Computed values

MACE-MPA-0 (machine-learned potential) gives HfTiNbN3 in I4mm a lowest Γ-point phonon frequency excluding acoustic modes (imaginary reported as negative) of 92.45 cm⁻¹.
LDA gives a neutral Te vacancy (3-fold site) in GeSb2Se2Te2 in R3m (supercell size: 28 atoms) a calculated max. energy gap near E_F of 0.291 eV and a calculated HOMO-LUMO energy gap ΔE_HL of 0.291 eV.